Within r²SCAN+SOC, Y3ScAu4 (P4/mmm) is found to have an energy of formation of -0.9 eV/atom.
Within r²SCAN, Li2CN2 (I4/mmm) is found to have an energy of formation of -0.8 eV/atom.
Sc2Br4ICl (Cm) was studied in PET-OMat-S+D3(BJ) (machine-learned potential), where its energy of formation equals -2.0 eV/atom.
Within GGA-PBEsol, HgInSe (P-6m2) is found to have an energy of formation of -0.2 eV/atom.
Within HSE06, BaMg3La2 (P4/mmm) (remark: doubtful: it includes the strain energy of another functional's geometry) is found to have an energy of formation of -0.1 eV/atom.
MgBiAsO4 (Cm) was studied in r²SCAN+D3(BJ)-ATM, where its energy of formation equals -1.7 eV/atom.
Within N12, Cs4Ag2TaNbSe8 (F222) is found to have an energy of formation of -0.9 eV/atom.
ordered In0.2Al0.8P (Cm) was studied in r²SCAN, where its energy of formation equals -0.7 eV/atom.
Within optPBE-vdW, MoW3Ir2Ni2 (Fmm2) is found to have an energy of formation of -0.1 eV/atom.
CaBi2HfO6 (R3) was studied in GGA-PBEsol, where its energy of formation equals -2.3 eV/atom.
Y3LiNiCuAl3 (P-6) was studied in optB86b-vdW, where its energy of formation equals -0.4 eV/atom.
Within SevenNet-l3i5+D3(BJ) (machine-learned potential), LiSrSb (P6_3/mmc) is found to have an energy of formation of -1.0 eV/atom.
Y4GaN5 (Immm) was studied in SevenNet-0 (machine-learned potential), where its energy of formation equals -1.3 eV/atom.
Y4Te3Se4 (C2/m) was studied in MACE-MPA-0 (machine-learned potential), where its energy of formation equals -1.6 eV/atom.
Within GGA-PBEsol, Hf3CN2 (I4/mmm) is found to have an energy of formation of -1.7 eV/atom.
Cs2Zn2AsSb (P-6m2) was studied in WC, where its energy of formation equals -0.4 eV/atom.